Simulation summary

Q: What does DFT-HSE06 give for the (100) surface of In3GaAlSb5 (space group Imm2) (9.0 Å film)?
A: The ionisation energy is 4.9 eV.

Q: What does BEEF-vdW give for the (11-20) surface of BaMoF6 (space group R-3m) (7.5 Å film)?
A: The ionisation energy is 5.6 eV.

Task: estimate the vdW-DF-C09 result for a CsK$_2$Cl$_3$(0 1 0) slab (space group Immm, No. 71) (6.6 Å thin film).
Answer: ionisation energy 5.7 eV

Q: What does TASK give for the (100) surface of FrLiHgSe2 (space group I-4m2) (8.8 Å film)?
A: The ionisation energy is 5.0 eV.

Q: What does DFT-HSE06 give for a La$_2$STe$_2$(1 1 0) slab (space group Cmc2$_1$, No. 36) (8.7 Å thin film)?
A: The ionisation energy is 5.4 eV.

Task: estimate the HISS result for a (010) slab of Cd$_2$HgTe$_3$ (around 14 Å thick, {110} surface in the parent cubic setting).
Answer: ionisation energy 5.7 eV

Q: What does DFT-HSE06 give for a Hg$_3$S$_2$Se(11-20) slab (space group P3m1, No. 156) (6.3 Å thin film)?
A: The ionisation energy is 6.0 eV.

Task: estimate the HISS result for the (001) surface of CuMnBiSe3 (space group P21/m) (16.5 Å film) (remark: not the ground state).
Answer: ionisation energy 6.0 eV

Q: What does DFT-r2SCAN give for a CaHSBr(11-20) slab (space group P6$_3$mc, No. 186) (8.7 Å thin film)?
A: The ionisation energy is 6.6 eV.

Task: estimate the HISS+SOC result for a W$_2$MoSiC$_4$(11-20) slab (space group P3m1, No. 156) (4.7 Å thin film) (remark: doubtful: this k-mesh is coarse for a metal).
Answer: ionisation energy 4.9 eV

Task: estimate the DFT-PBEsol result for an AgBiSF$_2$(1 0 0) slab (space group Cmcm, No. 63) (7.6 Å thin film).
Answer: ionisation energy 6.1 eV

Task: estimate the WC result for a Cu$_2$InAlS$_4$(1 0 0) slab (space group I-42m, No. 121) (10.8 Å thin film).
Answer: ionisation energy 4.7 eV

Q: What does DFT (LDA) give for a two-dimensional (2D) nanosheet of W$_2$S$_3$Te (space group Cm, No. 8) (2-layer) (remark: doubtful)?
A: The ionisation energy is 6.0 eV.

Task: estimate the DFT-HSE06 result for the (11-20) surface of CsScS2 (space group R3m) (5.7 Å film).
Answer: ionisation energy 4.4 eV

Q: What does DFT (LDA) give for the (11-20) surface of CaZrNi2Sb2 (space group R3m) (6.5 Å film)?
A: The ionisation energy is 4.1 eV.

Q: What does DFT-HSE06 give for a Ti$_2$IrO$_5$(0 0 1) slab (space group C2/m, No. 12) (9.7 Å thin film)?
A: The ionisation energy is 4.7 eV.

Task: estimate the HISS result for a K$_2$HOBr(0 1 0) slab (space group P2$_1$/m, No. 11) (4.2 Å thin film).
Answer: ionisation energy 6.8 eV

Q: What does TASK give for a two-dimensional (2D) nanosheet of WMoS$_2$Te$_2$ (space group Pm, No. 6) (layer count 1) (remark: doubtful)?
A: The ionisation energy is 5.9 eV.

Task: estimate the DFT-r2SCAN result for a Ni$_4$ZnO$_5$(0 0 1) slab (space group Immm, No. 71) (21.9 Å thin film) (remark: not the ground state).
Answer: ionisation energy 4.4 eV

Q: What does SCAN+rVV10 give for a two-dimensional (2D) nanosheet of Mn$_2$GeI$_6$ (space group P-31m, No. 162) (2-layer) (remark: not the ground state)?
A: The ionisation energy is 6.0 eV.

Task: estimate the WC result for a PbSnS$_2$(0 1 0) slab (space group Pmmn, No. 59) (8.8 Å thin film).
Answer: ionisation energy 4.1 eV

Task: estimate the MVS result for the (100) surface of In5P2As3 (space group I-4m2) (6.4 Å film).
Answer: ionisation energy 5.5 eV

Task: estimate the DFT-r2SCAN result for the (101) surface of alpha-CuAlBr4 (space group P-42c) (10.0 Å film).
Answer: ionisation energy 5.8 eV

Task: estimate the DFT-HSE06 result for the (001) surface of Ca2BiF (space group P21/c) (10.3 Å film).
Answer: ionisation energy 4.4 eV

Task: estimate the DFT-HSE06 result for the (11-20) surface of Ca2AgAuAs2 (space group P-6m2) (4.4 Å film).
Answer: ionisation energy 4.3 eV

Q: What does HSE12 give for a K$_3$F$_2$Br(1 0 0) slab (space group Immm, No. 71) (12.8 Å thin film)?
A: The ionisation energy is 6.0 eV.

Q: What does DFT-PBEsol give for a PbCdSTe(11-20) slab (space group R3m, No. 160) (4.2 Å thin film)?
A: The ionisation energy is 5.1 eV.

Task: estimate the DFT-r2SCAN result for a ScInS$_2$(11-20) slab (space group P6$_3$/mmc, No. 194) (9.2 Å thin film).
Answer: ionisation energy 4.3 eV

Task: estimate the DFT-PBEsol result for a RbCl$_2$(1 0 0) slab (space group I4/mmm, No. 139) (4.5 Å thin film).
Answer: ionisation energy 6.3 eV

Task: estimate the r²SCAN+D3(BJ) result for a scheelite scandium orthovanadate(0 0 1) slab (13.2 Å thin film).
Answer: ionisation energy 8.1 eV

Task: estimate the SCAN+rVV10 result for a two-dimensional (2D) nanosheet of MgSb$_2$F$_8$ (space group C2/m, No. 12) (2-layer).
Answer: ionisation energy 7.1 eV

Q: What does OFR2 give for a TaAsO$_5$(1 0 0) slab (space group P4/n, No. 85) (10.0 Å thin film)?
A: The ionisation energy is 7.4 eV.